Computed values

Task: estimate the r2SCAN meta-GGA result for an O atom (bonded to 3 In at 2.03 to 2.16 Å) in a-InGaZnO (In:Ga:Zn = 10:1:1) (defect-free, quenched sample 6) (remark: such values missed their lab check; a learned potential made the glass).
Answer: ¹⁷O C_Q 4.24 MHz and η (EFG) 0.56

Task: estimate the HSE06 + transition-state theory with r2SCAN prefactors result for an H at an O vacancy site in amorphous In W oxide with In and W in the atomic ratio 14:1 (mean over sites) (remark: a learned potential made the glass; not checked against measurements; only 6 of 12 sites gave a value; in r2SCAN it would probably ionise first at most sites).
Answer: lg(k/s⁻¹) at 100 °C of the lowest-barrier reaction turning metal-bound H into hydroxyl, q = +1 -3.9, lg(k/s⁻¹) at 250 °C of the lowest-barrier reaction turning metal-bound H into hydroxyl, q = +1 0.9 and lg(k/s⁻¹) at 400 °C of the lowest-barrier reaction turning metal-bound H into hydroxyl, q = +1 3.7

Task: estimate the PBEsol ΔSCF on r2SCAN+rVV10 geometries result for an F atom (no bond to the surface; accepting 3 H bonds from N) of reacted ClF3 (split into ClF2 (with no bond to the surface) and F (on N)) on β-Si3N4(0001) with 6.0 NH2 and 6.0 NH per nm² (coverage 0.67 per nm²) (remark: not checked against measurements; other products may be lower).
Answer: E_B(F 1s) minus mean E_B of the 3 F bonded to Cl in gaseous ClF3 -5.50 eV

Task: estimate the r2SCAN ΔSCF on r2SCAN+rVV10 geometries result for an F atom (bonded to Zn of the surface) of reacted ClF3 (split into ClF2 (on O and Zn) and F (on Zn)) on fluorinated ZnO(10-10) (wurtzite) with F at 11.9 per nm² (coverage 0.75 per nm²) (remark: its lab check passed, but had no case like this; the surface is metastable, as it has a lower form; other products may be lower).
Answer: F 1s BE (vs. E_vac of the adsorbate-free surface, one-point calibration to experiment) 690.14 eV